| Compound | Space group | Case | Method | Remark | Distance from the Mn atom to its nearest neighbour, Se (charge +1) [Å] | Displacement of the Mn atom from the lattice site (charge +1) [Å] | Distance from the Mn atom to its nearest neighbour, Se (charge 0) [Å] | Displacement of the Mn atom from the lattice site (charge 0) [Å] |
|---|---|---|---|---|---|---|---|---|
| MgZnSe2 | P-4m2 | Mn on Zn's site, an ordered alloy | DD-RSH-CAM | this charge state isn't settled | 2.54 | 0.02 | 2.56 | 0.00 |